Calculated properties

NHN(ads) → N<sub>2</sub>(ads) + H(ads) on the Ru(0001) surface was studied in RPBE//rev-vdW-DF2, where its transition-state energy relative to the adsorbed reactant equals 0.95 eV.
the gas-phase reaction Al(CH3CH(CH2)CH3)2(N(CH3)2) → AlH(CH3CH(CH2)CH3)(N(CH3)2) + CH3C(CH2)CH3 was studied in transition-state theory on PBE0-D3(BJ) with Lindemann falloff (remark: the same calculation in ωB97M-V missed its lab check on main-group rates), where its log10 k (s⁻¹) at 300 °C in 100 Pa N<sub>2</sub> equals 1.4.
The reaction N-H* + APTES → N-Si(OEt)2(C3H8N)* + EtOH (APTES = (3-aminopropyl)triethoxysilane) on amorphous Si<sub>3</sub>N<sub>4</sub>, surface groups: 4.3 NH<sub>2</sub>/nm² + 4.3 NH/nm² (1.16 nm² of surface per supercell) was studied in rev-vdW-DF2//r2SCAN+rVV10 (remark: not checked against measurements; its edge-sharing tetrahedra may be unusually reactive; one patch of a glass that a learned potential made; the slab has a lower form), where its E(adsorbed products) − E(separated reactants) equals -0.45 eV, its ΔE<sub>r</sub> for non-interacting reactants going to non-interacting products equals 0.15 eV, its overall energy change from isolated reactants to isolated products (with annealing of the surface) equals -0.11 eV and its energy of desorption of the volatile product equals 0.60 eV.
an As dangling-bond defect (two Ga back bonds) in the near-interface region of the Al<sub>2</sub>O<sub>3</sub>/GaAs(001) stack with As-terminated GaAs (0.7 Å below the upper Al<sub>2</sub>O<sub>3</sub>/As-terminated GaAs(001) interface (interface 1), in the GaAs) was studied in HISS (remark: one site in one model; shallow levels aren't counted), where its most stable defect charge state with the Fermi energy at the valence-band maximum of GaAs equals 1 e and its q (E<sub>F</sub> at GaAs CBM) equals -1 e.